Computed values

MgO [Fm-3m]
functional: rVV10
C33: 275 GPa
C44: 144 GPa
C66: 144 GPa
measured: C44 154.8 GPa (300 K)

cubic barium zirconate
functional: BLYP
remark: the highest of several
long-wavelength LO phonon frequency ωLO: 644 cm⁻¹